vdW-DF3-opt2 run on Ga4In2N2SbAs3 in P1 finished: calculated band gap = 0.00 eV
r²SCAN+SOC run on Ca2MgAsSb in Cmc21, at 6 GPa finished: calculated band gap = 1.04 eV
DFT-HSE06 run on Ba2LaNbO6 in R-3, on the lattice of Ba2LaBiO6 finished: calculated band gap = 4.54 eV
DFT-HSE06 run on Rb3VO4 in P-43m finished: calculated band gap = 3.81 eV
r²SCAN+rVV10 run on BiAsSeTe2 in P2/m finished: calculated band gap = 0.39 eV
r²SCAN+D3(BJ) run on AuBr3 in P-1, at 1.5 GPa finished: calculated band gap = 0.80 eV
DFT-HSE06 run on ThCdNAs in R-3m finished: calculated band gap = 1.06 eV
DFT-r2SCAN run on Al6N5P in P31m, +2.4% biaxial strain in the (0001) plane finished: calculated band gap = 3.55 eV